DFT results

crystal; symmetry; case; functional; remark; result
alpha-aluminum(III) oxide; R-3c; C_O-V_O associate, spin magnetic moments of 1 and 0 μB in charge states -1 and -2, respectively, metastable in charge state -1; r2SCAN; "from an extrapolated curve; such barriers missed their lab check, and real ones can be far lower"; classical activation energy for hole capture at charge -2, from the CC diagram 2.17 eV
monoclinic hafnium(IV) oxide; -; S_O-V_O associate, O sites with 3 Hf ligands, mean bond length 2.08 Å, and 3 Hf ligands, mean bond length 2.08 Å, net spin moment 1 μB when the charge is +3 and 0 μB when it is +2, metastable geometry at charge +2; DD-r2SCAN; "it has rearranged away from the named sites; one charge is never the lowest (negative U); the host also self-traps holes; such barriers missed their lab check, and real ones can be far lower"; "classical activation energy for hole capture at charge +2, from the CC diagram 0.07 eV; Marcus-theory energy barrier to hole capture, initial charge +2 0.03 eV"
4H-carborundum; -; O_C-Sc_Si associate, C_h–Si_k site pair, total magnetization 1 μ_B (q = 0) and 0 μ_B (q = -1); DD-r2SCAN; "from an extrapolated curve; such barriers missed their lab check, and real ones can be far lower"; classical activation energy for hole capture at charge -1, from the CC diagram 2.48 eV
rutile TiO2; P42/mnm; Mn on Ti's site, net spin 3 μB at charge 0 and 4 μB at charge -1; r2SCAN; "depends on the cell's size; the host also self-traps holes; such barriers missed their lab check, and real ones can be far lower"; "classical activation energy for hole capture at charge -1, from the CC diagram 0.10 eV; Marcus-theory energy barrier to hole capture, initial charge -1 0.13 eV"
hafnium zirconate; Pc; Ta_Hf, spin-polarized, total moment 0 μB at charge state -3 and 1 μB at charge state -4; r2SCAN; "one charge would lose its carrier to a band; from an extrapolated curve; such barriers missed their lab check, and real ones can be far lower"; "height of the crossing point above the initial-state minimum in the configuration coordinate diagram, electron capture at q = -3 0.34 eV; electron capture barrier from Marcus theory (initial charge state -3) 0.32 eV"
monoclinic gallium sesquioxide; -; V_Ga-H_i associate, Ga site surrounded by 4 O atoms averaging 1.84 Å away, m_tot(q = -1) = 1 μB, m_tot(q = -2) = 0 μB, q = -2 not in its ground-state configuration; HISS; such barriers missed their lab check, and real ones can be far lower; "height of the crossing point above the initial-state minimum in the configuration coordinate diagram, electron capture at q = -1 0.20 eV; electron capture barrier from Marcus theory (initial charge state -1) 0.20 eV"
hexagonal gallium mononitride; -; Be_Ga-Zn_Ga associate, spin-polarized, total moment 1 μB at charge state +1 and 0 μB at charge state 0; DD-r2SCAN; "one charge is never the lowest (negative U); such barriers missed their lab check, and real ones can be far lower"; height of the crossing point above the initial-state minimum in the configuration coordinate diagram, electron capture at q = +1 0.85 eV